Calculated properties

cubic boron phosphide, F$_{P}$, 1×10²⁰ cm⁻³ neutral defects, F displaced from the lattice site after relaxation by r2SCAN + T-matrix and Boltzmann transport (remark: this method missed its lab check) → κ$_L$ at 200 K 222 W/mK, κ$_L$ at 400 K 109 W/mK, κ$_L$ at 600 K 80.3 W/mK
B3 aluminum arsenide, C$_{Al}$, q = +1, n$_{def}$ = 1 × 10²⁰ cm⁻³, no scattering by free carriers by PBEsol (partly with r2SCAN force constants) + T-matrix and Boltzmann transport (remark: the same calculation in r2SCAN missed its lab check on dopants that give free carriers; the defect's scattering is probably a little low) → κ$_L$ at 200 K 57.9 W/mK, κ$_L$ at 400 K 30.1 W/mK, κ$_L$ at 600 K 20.4 W/mK
3C-silicon carbide [F-43m], Pb$_{Si}$, charge q = 0, n$_{def}$ = 1×10²⁰ cm⁻³ by PBEsol (partly with r2SCAN force constants) + T-matrix and Boltzmann transport (remark: the same calculation in r2SCAN missed its lab check; from a small supercell, whose images affect the defect strongly) → κ$_L$ at 200 K 194 W/mK, κ$_L$ at 400 K 137 W/mK, κ$_L$ at 600 K 104 W/mK
zinc-blende GeSi [F-43m], Nb$_{Ge}$, 1×10²⁰ cm⁻³ of off-center niobium in the +1 charge state, ordered host model, no scattering by free electrons or holes by PBEsol (partly with r2SCAN force constants) + T-matrix and Boltzmann transport (remark: the same calculation in r2SCAN missed its lab check on dopants that give free carriers; from a small supercell, whose images affect the defect strongly; the real, disordered material conducts heat much less well) → κ$_L$ at 200 K 58.4 W/mK, κ$_L$ at 400 K 33.8 W/mK, κ$_L$ at 600 K 25.0 W/mK
wurtzite gallium(III) nitride [P6$_3$mc], H$_{N}$, neutral, off-site H, vacancy–interstitial-like, defect concentration 1×10²⁰ cm⁻³, directionally averaged by HSE06 (partly with r2SCAN force constants) + T-matrix and Boltzmann transport (remark: the same calculation in r2SCAN missed its lab check; from a small supercell, whose images affect the defect strongly) → κ$_L$ at 200 K 113 W/mK, κ$_L$ at 400 K 69.7 W/mK, κ$_L$ at 600 K 52.8 W/mK
carbon (C) [Fd-3m], Ti$_{i}$, charge q = 0, n$_{def}$ = 1×10²⁰ cm⁻³ by PBEsol (partly with r2SCAN force constants) + T-matrix and Boltzmann transport (remark: the same calculation in r2SCAN missed its lab check; from a small supercell, whose images affect the defect strongly) → κ$_L$ at 200 K 991 W/mK, κ$_L$ at 400 K 387 W/mK, κ$_L$ at 600 K 316 W/mK
alpha-aluminum oxide, Ga$_{Al}$, 1E20 defects/cm3 of charge -2, Ga relaxes away from the ideal site, no phonon scattering by carriers, direction-averaged by PBEsol (partly with r2SCAN force constants) + T-matrix and Boltzmann transport (remark: the same calculation in r2SCAN missed its lab check on dopants that give free carriers; the defect's scattering is probably a little low; may not be converged in the phonon mesh) → κ$_L$ at 200 K 39.4 W/mK, κ$_L$ at 400 K 19.0 W/mK, κ$_L$ at 600 K 13.2 W/mK
MgO [Fm-3m], Ge on Mg's site, charge +2, no free-carrier scattering, 1e20 defects/cm³ by HSE06 (partly with r2SCAN force constants) + T-matrix and Boltzmann transport (remark: the same calculation in r2SCAN missed its lab check on dopants that give free carriers; the defect's scattering is probably a little low) → κ$_L$ at 200 K 63.8 W/mK, κ$_L$ at 400 K 32.8 W/mK, κ$_L$ at 600 K 21.6 W/mK
cubic BAs [F-43m], Cu replacing B, defects of charge -2 at 1 × 10²⁰ cm⁻³, no scattering by free electrons or holes by r2SCAN + T-matrix and Boltzmann transport (remark: this method missed its lab check on dopants that give free carriers) → κ$_L$ at 200 K 201 W/mK, κ$_L$ at 400 K 125 W/mK, κ$_L$ at 600 K 98.8 W/mK
wurtzite AlN [P63mc], Fe on Al's site, neutral, 5 unpaired electrons, 1e20 defects/cm³, averaged over directions by PBEsol (partly with r2SCAN force constants) + T-matrix and Boltzmann transport (remark: the same calculation in r2SCAN missed its lab check; leaves out scattering by the defect's spin or reorientation) → κ$_L$ at 200 K 279 W/mK, κ$_L$ at 400 K 133 W/mK, κ$_L$ at 600 K 89.5 W/mK
rutile GeO2 [P42/mnm], C on O's site, neutral, 1e20 defects/cm³, averaged over directions by r2SCAN + T-matrix and Boltzmann transport (remark: this method missed its lab check; the change in the bonds probably reaches beyond the atoms calculated) → κ$_L$ at 200 K 75.5 W/mK, κ$_L$ at 400 K 33.4 W/mK, κ$_L$ at 600 K 21.5 W/mK
BN [F-43m], interstitial P, charge +3, no free-carrier scattering, 1e20 defects/cm³ by PBEsol (partly with r2SCAN force constants) + T-matrix and Boltzmann transport (remark: the same calculation in r2SCAN missed its lab check on dopants that give free carriers; the defect's scattering is probably a little low; from a small supercell, whose images affect the defect strongly) → κ$_L$ at 200 K 558 W/mK, κ$_L$ at 400 K 245 W/mK, κ$_L$ at 600 K 202 W/mK
bixbyite indium(III) oxide [Ia-3], Sn$_{In}$, In position of site symmetry S$_6$, defect charge +1, defect density 1E20/cm³, electron-phonon scattering not included by HSE06 (partly with r2SCAN force constants) + T-matrix and Boltzmann transport (remark: the same calculation in r2SCAN missed its lab check on dopants that give free carriers; the defect's scattering is probably a little low) → κ$_L$ at 200 K 21.6 W/mK, κ$_L$ at 400 K 9.15 W/mK, κ$_L$ at 600 K 6.13 W/mK
ZB indium(III) phosphide, H$_{P}$, uncharged, H shifted off its lattice site, akin to an interstitial next to a vacancy, 1E20 defects per cm³ by HSE06 (partly with r2SCAN force constants) + T-matrix and Boltzmann transport (remark: the same calculation in r2SCAN missed its lab check) → κ$_L$ at 200 K 25.2 W/mK, κ$_L$ at 400 K 15.0 W/mK, κ$_L$ at 600 K 11.0 W/mK
β-silicon nitride, vacant Si lattice site, -4 charge state, 1 × 10²⁰ defects per cm³, excluding scattering by free carriers, isotropic average by r2SCAN + T-matrix and Boltzmann transport (remark: this method missed its lab check on dopants that give free carriers; the defect's scattering is probably a little low; this method makes the pure crystal's conductivity far too high; a lower structure may have been missed; this charge state may not be the stable one) → κ$_L$ at 200 K 122 W/mK, κ$_L$ at 400 K 65.9 W/mK, κ$_L$ at 600 K 47.5 W/mK
diamond-cubic germanium [Fd-3m], O$_{Ge}$, charge state -2, off-site O (interstitial–vacancy-like), free-carrier scattering neglected, defect concentration 1×10²⁰ cm⁻³ by HSE06 (partly with r2SCAN force constants) + T-matrix and Boltzmann transport (remark: the same calculation in r2SCAN missed its lab check on dopants that give free carriers; rough, as its electronic state depends on the k-points; rough, as an atom is too loosely held to be harmonic; rough, as it relaxed to another structure than r2SCAN's; that move may be an artifact of one k-point) → κ$_L$ at 200 K 32.9 W/mK, κ$_L$ at 400 K 20.9 W/mK, κ$_L$ at 600 K 15.8 W/mK
indium gallium zinc oxide (ZnInGaO$_4$) [R3m], Ca$_{Zn}$, ordered model, q = 0, defect density 1e20 cm⁻³, orientational average by r2SCAN + T-matrix and Boltzmann transport (remark: this method missed its lab check; the real, disordered material conducts heat much less well) → κ$_L$ at 200 K 36.8 W/mK, κ$_L$ at 400 K 15.9 W/mK, κ$_L$ at 600 K 10.3 W/mK
silicon-I, Ti$_{Si}$, charge q = 0, n$_{def}$ = 1×10²⁰ cm⁻³ by r2SCAN + T-matrix and Boltzmann transport (remark: this method missed its lab check) → κ$_L$ at 200 K 109 W/mK, κ$_L$ at 400 K 59.7 W/mK, κ$_L$ at 600 K 42.2 W/mK
monoclinic zirconium dioxide [P2$_1$/c], vacant Zr lattice site, -4 charge state, 1 × 10²⁰ defects per cm³, excluding scattering by free carriers, isotropic average by r2SCAN + T-matrix and Boltzmann transport (remark: this method missed its lab check on dopants that give free carriers; the defect's scattering is probably a little low; the change in the bonds probably reaches beyond the atoms calculated; the host's anharmonic force constants fit less well than usual; a lower structure may have been missed; this charge state may not be the stable one) → κ$_L$ at 200 K 9.27 W/mK, κ$_L$ at 400 K 5.89 W/mK, κ$_L$ at 600 K 4.49 W/mK
zinc-blende gallium(III) phosphide by HSE06 (partly with r2SCAN force constants) + Boltzmann transport (3- and 4-phonon and isotope scattering) (remark: only informally compared with measurements) → κ$_L$ at 200 K 191 W/mK, κ$_L$ at 300 K 114 W/mK, κ$_L$ at 400 K 78.9 W/mK, κ$_L$ at 600 K 47.0 W/mK [observed: thermal conductivity = 110 W/(m K) (300 K)]
wurtzite zinc(II) oxide [P6$_3$mc], As$_{O}$, -1 charge state, 1 × 10²⁰ defects per cm³, excluding scattering by free carriers, isotropic average by r2SCAN + T-matrix and Boltzmann transport (remark: this method missed its lab check on dopants that give free carriers; the defect's scattering is probably a little low) → κ$_L$ at 200 K 40.2 W/mK, κ$_L$ at 400 K 21.6 W/mK, κ$_L$ at 600 K 14.6 W/mK
zinc-blende AlP [F-43m], As on P's site, neutral, 1e20 defects/cm³ by PBEsol (partly with r2SCAN force constants) + T-matrix and Boltzmann transport (remark: the same calculation in r2SCAN missed its lab check) → κ$_L$ at 200 K 77.9 W/mK, κ$_L$ at 400 K 39.4 W/mK, κ$_L$ at 600 K 26.4 W/mK